formula, space group, system, theory, remark, result
zinc-blende GaAs, F-43m, "(Se_As + V_Ga) complex, ground-state configuration in each charge state", DD-r²SCAN, -, "minimum principal component of the elastic dipole tensor, charge state -2, Fermi level at the valence band maximum (positive for expansion) -5.8 eV; elastic dipole P_mid (intermediate eigenvalue, positive for outward expansion of the crystal), charge -2, EF = VBM -5.8 eV; largest principal value of the elastic dipole tensor in charge state -2 with the Fermi level at the VBM (positive for lattice expansion) -5.2 eV"
hydroxylated hexagonal La2O3(0001) with a surface OH concentration of 10.0 × 10¹⁴ cm⁻², -, "reaction O-H* + O-AlMe2* → (O)2AlMe* + CH4 (later ligand exchange; following O-H* + AlMe3 → O-AlMe2* + CH4; the grafted Al is bonded to one O and one OH of the surface), 1.20 nm² supercell", RPBE//r²SCAN+rVV10, not checked against measurements; may be largely strain; other bonds change too, "energy change of reaction, final state = separated products -0.58 eV; ΔE_rxn (adsorbed products, before desorption) -0.32 eV; desorption energy of the gaseous product -0.26 eV"
wurtzite AlN, -, "(S_N + N_i) complex, ground-state configuration in each charge state", DD-r²SCAN, not checked against measurements, "V_rel (q = 0) 18.6 Å3; slope of the defect formation energy versus biaxial strain in the (001) plane (tensile positive) for charge state 0 -433 meV/%; lowest slope of formation energy vs. tensile strain among defect orientations, uniaxial stress along [100], charge 0 -188 meV/%; strain derivative of the defect formation energy for uniaxial stress along [100] (tensile strain positive), charge state 0, maximum over defect orientations -87 meV/%"
PbF2(111) in the β phase, -, "reaction Pb* + 2 F* + Ga(NMe2)3(g) → Pb vacancy + PbF(NMe2)(g) + GaF(NMe2)2(g) at a top Pb atom (originally bonded to 7 F), 1.35 nm² supercell", HSE06-D3(BJ)//r²SCAN+rVV10, r2SCAN+rVV10 missed its lab check on which materials etch; may include a rearrangement of the surface; the vacancy's form may be peculiar to r2SCAN+rVV10, overall ΔE per removed atom 3.18 eV
Zn(C2H5)(acac)/Pt(111) adsorption system, -, acac: acetylacetonate, detailed balance with unit sticking on optB88-vdW//rev-vdW-DF2, "the same calculation in rev-vdW-DF2 missed its lab check on binding energies; a bond is so stretched that an adsorbate may be little more than its pieces; a pose with a barely broken bond is lower; some starts fell apart, so it may be short-lived", log10 of the desorption rate constant in s⁻¹ at 200 °C -5.9; log10 of the desorption rate constant in s⁻¹ at 300 °C -1.4; log10 of the desorption rate constant in s⁻¹ at 400 °C 1.8
Si3Ge (P-4m2) with Sb on 1.56% of the Ge sites (1.9×10²⁰ cm⁻³), -, "ordered alloy, periodic array of neutral dopants, at the undoped r2SCAN lattice, no spin-orbit coupling", TASK on r²SCAN geometries, the same calculation in HSE06 missed its lab check, optical effective mass m*_opt from rigidly filling the undoped host's conduction band with as many electrons 0.446 m0; unscreened plasma energy of the undoped host in the rigid-band approximation at the same electron concentration 0.763 eV
hydroxylated monoclinic HfO2 (-111) facet with 2.3 terminal OH and 2.3 μ-OH groups per nm², -, "O atom (in C5O5W; bonded to C, and to Hf of the surface; one of 2 alike) of the adsorbed product of the step W(CO)6 → W(CO)5* + CO, areal coverage of 0.76 per square nanometer", PBEsol ΔSCF on r²SCAN+rVV10 geometries, "its lab check passed, but had no case like this; the product may have lower forms", "O 1s binding energy (referenced to the vacuum level of the adsorbate-free surface, calibrated to one measured line) 538.28 eV; ΔEB(O 1s) relative to the substrate line 2.93 eV"
TaN, Fm-3m, "chlorine atoms randomly occupying nitrogen lattice sites, c = 12.0/100 per lattice site, or 24% relative to N sites only", DFT (PBEsol), "the perfect host distorts too; the lattice partly rebuilt itself on relaxing; a cell changed shape, which a film might not allow; not fully relaxed", minimum Cl–Cl nearest-neighbor distance 2.67 Å; d_min(Cl–N) 2.54 Å; d_min(Cl–Ta) 2.36 Å; minimum N–N nearest-neighbor distance 2.52 Å; d_min(N–Ta) 1.94 Å; minimum Ta–Ta nearest-neighbor distance 2.54 Å
"amorphous multicomponent oxide with In, Ga and Zn cations in a mole ratio of 1:3:2", -, "O atom (bonded to 1 In and 2 Ga; 3.05 Å from the defect) at interstitial H (charge -1; as a hydroxyl; nearest metals Ga at 2.4 Å, Ga at 2.7 Å, Ga at 2.7 Å, In at 2.7 Å and In at 2.8 Å)", HSE06 on r²SCAN geometries, "such values missed their lab check; a learned potential made the glass; metals trap two of the electrons, and in HSE06 such forms are almost never as stable as charge +1", ¹⁷O quadrupolar coupling constant C_Q 4.79 MHz
shorted capacitor of wurtzite Al0.67Sc0.33N (0001) on Al(111) and under Ru(0001), -, "8 cation planes thick, ordered alloy with zigzag chains of the rarer cation, fcc Al and hcp Ru strained to fit the film, abrupt single-domain model, polarized away from the top interface, planes counted from the interface that the polarization points away from", r²SCAN+rVV10, not checked against measurements, PDOS of cation plane 7 at the Fermi level 0.0059 per eV per cation; PDOS of cation plane 8 at the Fermi level 0.044 per eV per cation
SrF2 (111), -, "reaction Sr* + 2 F* + Ga(NMe2)3(g) → Sr vacancy + SrF(NMe2)(g) + GaF(NMe2)2(g) at a top Sr atom (originally bonded to 7 F), 1.29 nm² supercell", r²SCAN+rVV10, this method missed its lab check on which materials etch, overall ΔE per removed atom 7.74 eV
"CO loss from adsorbed Rh(hfac)(CO)2, Rh(hfac)(CO)2* → Rh(hfac)(CO)* + CO*, on Rh(211) at an Al precoverage of 5.6 nm⁻²", -, "1.78 nm² cell, hfac: hexafluoroacetylacetonate", harmonic transition-state theory on rev-vdW-DF2, "this method missed its lab check on clean surfaces' barriers; it may split as it lands; may be too fast, as any rise to the separated fragments isn't counted", decadic logarithm of the forward rate coefficient in s⁻¹ at 200 °C 10.2; decadic logarithm of the forward rate coefficient in s⁻¹ at 300 °C 10.7; decadic logarithm of the forward rate coefficient in s⁻¹ at 400 °C 11.0
"Si(OH)3-CH2F cluster (modelling a low-k film, as deposited or after a plasma) undergoing Si-C bond cleavage by F⁻ in water", -, "3 added explicit waters, c(etchant) = 1 mol/L, along the associative path", DLPNO-CCSD(T)/CBS//B3LYP-D4 plus ωB97M-V/SMD solvation, this method missed its lab check; the change with temperature is unreliable, "log₁₀(k_TST/s⁻¹) per bond (80 °C, [etchant] = 1 M) -7.7"
NbSi2, P6222, "Ge migration by the vacancy mechanism, on Si's site, paired with a vacancy of Si", optB86b-vdW on r²SCAN geometries, not checked against measurements, solute–vacancy binding energy (positive = attractive) 0.16 eV
the reaction Rh(CH2CHCH2)(CO)2* → Rh(CH2CHCH)(CO)2* + H* on Si-terminated MnP-type RhSi(011) (axes b < a < c) precovered with 20.2 Rh per nm², -, 1.58 nm² cell, rev-vdW-DF2, "this method missed its lab check on clean surfaces' barriers; the barrier may be too high, as the path starts above the reactants' lowest state; it binds differently on the clean surface", "change in apparent activation energy relative to the clean surface, both measured from the gas phase -2.24 eV"
polar Pca2₁ phase of HfO2 with 6.25 cat.% Al and 3.12 cat.% Mo, -, "no applied stress, one quasirandom Hf29Al2MoO64 supercell, single-domain homogeneous reversal by way of the T phase (P4_2/nmc)", DFT (PBEsol), not checked against measurements; the tetragonal structure is distorted, polarization switching barrier 47.1 meV per formula unit; end-point energy difference of the switching path (final minus initial) at fixed dopant arrangement 9.6 meV per formula unit; Ps = ΔP/2 along the c axis 49.0 μC cm⁻²
amorphous gallium zinc oxide with an atomic Ga:Zn ratio of 1:1, -, "O atom (bonded to 3 Ga; to 2 Ga without the defect; 2.60 Å from the defect) at interstitial H (charge -1; as H on metal; nearest metals Ga at 1.5 Å, Zn at 2.1 Å, Ga at 2.7 Å, Zn at 2.9 Å and Ga at 3.1 Å)", DFT (r2SCAN), "not checked against measurements; a learned potential made the glass; usually not the lowest form at this charge; includes a lasting rearrangement of the glass; without the cell's charged background, about 0.2 eV higher per unit of positive charge; with the core hole its sign may differ", "O 1s binding energy shift in the initial-state approximation, relative to the O mean in the pristine film -0.66 eV; change in the atom's initial-state O 1s binding energy on introducing the defect 0.04 eV"
3C-SiC, F-43m, "Fe on Si's site, 3C polytype, charge 0, spin 2, about C3v symmetry, nucleus: C with 3 Si at 1.88 to 1.90 Å and 1 Fe at 1.99 Å, 1.99 Å from the atom with the most spin", DD-PBE0 on HSE06 geometries, may be spin-contaminated, isotropic HFCC for ¹³C -7.87 MHz; ¹³C anisotropic hyperfine parameter b (A∥ = a + 2b) -3.71 MHz; Voronoi atomic spin population ρ -0.132 electrons
amorphous In-Ga-Zn oxide (In:Ga:Zn = 1:4:1), -, "Ga atom (with a share of the trapped electrons; neighbours O at 1.88, 1.93 and 2.01 Å; nearest metal Zn at 2.54 Å; 1.52 Å from the defect) at an O vacancy (charge 0; the missing O was bonded to 1 In, 2 Ga and 1 Zn; nearest metals Ga at 1.5 Å, Zn at 1.8 Å, In at 2.3 Å, Ga at 2.8 Å and Zn at 3.1 Å)", DFT (r2SCAN), not checked against measurements; a learned potential made the glass; with the core hole its sign may differ, "Ga 1s binding energy shift in the initial-state approximation, relative to the Ga mean in the pristine film 0.00 eV; change in the atom's initial-state Ga 1s binding energy on introducing the defect -0.18 eV"
sapphire (Al2O3), -, "(Ca_Al + Zr_Al) complex, ground-state configuration in each charge state", DFT (r2SCAN), the supercell may bias an open shell's anisotropy; not checked against measurements, "minimum principal component of the elastic dipole tensor, charge state +1, Fermi level at the valence band maximum (positive for expansion) 35.8 eV; elastic dipole P_mid (intermediate eigenvalue, positive for outward expansion of the crystal), charge +1, EF = VBM 36.2 eV; largest principal value of the elastic dipole tensor in charge state +1 with the Fermi level at the VBM (positive for lattice expansion) 40.2 eV"
SnF4 (001), -, "ligand transfer F* + SiCl3(CH3) → Cl* + SiFCl2(CH3), which hands Cl to a top Sn atom (originally bonded to 6 F), 1.65 nm² supercell", r²SCAN+rVV10, this method missed its lab check on barriers, "intrinsic activation energy (relative to the adsorbed reactant) 0.89 eV; transition state energy with respect to the separated reactants 0.47 eV; activation energy of the reverse reaction, measured from the adsorbed products 1.74 eV; overall energy barrier, desorption included (largest energy rise from any state to any later state) 0.89 eV"
Ta2C, P-3m1, Sn migration by the interstitial mechanism, DFT (r2SCAN), -, "QB(Sn, TS) from Bader charge analysis -0.93 e; Sn magnetic moment at the saddle point 0 μ_B; defect relaxation volume in the saddle-point configuration 28.7 Å3; shortest Sn–Ta separation in the transition-state geometry 2.42 Å; shortest Sn–C separation in the transition-state geometry 3.13 Å"
gas-phase abstraction Ti(N(CH3)2)2Cl2 + H → Ti(CH3NCH2)(N(CH3)2)Cl2 + H2, -, -, ωB97X-D3(BJ), -, molar activation entropy from infinitely separated reactants along the doublet reaction path at 1 bar and 298 K -97.2 J/(mol K); ΔZPVE from the separated reactants to the doublet TS -6.3 kJ mol⁻¹
Si(100)-(2×1) with a monolayer of hydrogen (one H on every dimerized Si), -, "reaction Si-H* + WCl5 → Si-WCl4* + HCl (ligand exchange on a hydrogen-ended surface), cell area 1.18 nm²", HSE06-D3(BJ)//r²SCAN+rVV10, "its k-points omit Γ, so the gap may be too wide", vacuum-referenced LUMO level of the slab after the step and desorption of any gaseous product -4.61 eV
bare (110) surface of rutile GeO2, -, "reaction Ge(HCOO)3* + HCOOH(g) → Ge(HCOO)4* + H* (on O) at a top Ge atom (originally bonded to 5 O), 1.43 nm² supercell", RPBE//r²SCAN+rVV10, not checked against measurements; a state may be metastable; sensitive to the slab's thickness, ligand-uptake reaction energy -0.01 eV
CpRh(C4H6) + CH3OH gas-phase protolysis to Rh(CH2CHCHCH2)(CH3O) + CpH, -, -, transition-state theory with Eckart tunneling on PBE0-D3(BJ)//ωB97X-D3(BJ), the same calculation in ωB97M-V missed its lab check on rates, log10 of the high-pressure-limit rate constant (cm³ molecule⁻¹ s⁻¹) at 100 °C -33.1; log10 of the high-pressure-limit rate constant (cm³ molecule⁻¹ s⁻¹) at 200 °C -28.5; log10 of the high-pressure-limit rate constant (cm³ molecule⁻¹ s⁻¹) at 300 °C -26.0; log10 of the high-pressure-limit rate constant (cm³ molecule⁻¹ s⁻¹) at 400 °C -24.2
bare Ni(111), -, "ordered monolayer of the carboxylic acid C3H6O2 (R-COOH → RCOO* + ½ H2, R = ethyl), 5.5 molecules per nm², 2 per cell", BEEF-vdW on rev-vdW-DF2 geometries, this kind of calculation missed its lab check; such changes were mostly too negative, overlayer-induced change in work function ΔW -1.30 eV
H interstitial in amorphous In-Ga-O (In:Ga = 1:2), -, -, HSE06 (relaxed in HSE06), "a learned potential made the glass; the activation energy is too high, to judge by measurements", "standard deviation across samples of the long-range diffusion barrier starting from the lowest-energy site, charge +1 0.17 eV"
"(Ba, Hf) co-substituted perovskite SrTiO3 (1 Ba on Sr sites and 1 Hf on Ti sites per 8 formula units)", -, "one quasi-random cell, stress-free, space group R3", DD-PBE0 on r²SCAN+rVV10 geometries, not checked against measurements, calculated band gap 3.78 eV
amorphous gallium zinc oxide with an atomic Ga:Zn ratio of 1:5, -, "O atom (bonded to 4 Zn; 3.23 Å from the defect) at an O vacancy (charge 0; the missing O was bonded to 4 Zn; nearest metals Zn at 1.5 Å, Zn at 1.7 Å, Zn at 2.4 Å, Zn at 2.9 Å and Zn at 3.0 Å)", LAK on r²SCAN geometries, such values missed their lab check; a learned potential made the glass; includes a lasting rearrangement of the glass, ¹⁷O quadrupolar coupling constant C_Q -1.84 MHz
hydroxylated (101) face of α-cristobalite SiO2 with 4.9 OH nm⁻² present as single silanols, -, "loss peak (mostly the O-H stretch of OH bonded to Si) in the infrared difference spectrum (after less before, reacting groups only, field normal to the surface, 20 cm-1 line width) of the step O-SiMe3* + GaMe3 → O-GaMe2* + SiMe4 (earlier: SiMe3(NMe2) binds at O-H and loses NMe2 as HNMe2), 1.6 nm² surface cell", r²SCAN+rVV10, not checked against measurements; the product may have lower forms, "magnitude of the negative IR difference peak per cell, as the intensity of one line of equal height 31 km/mol"
amorphous In-Zn oxide (In:Zn = 1:3), -, hydroxyl's O at an O vacancy holding two H (charge +2), r²SCAN ΔSCF, a learned potential made the glass, "intersite spread in the chemical shift of the O 1s photoelectron binding energy (1σ, 7 sites) 0.32 eV"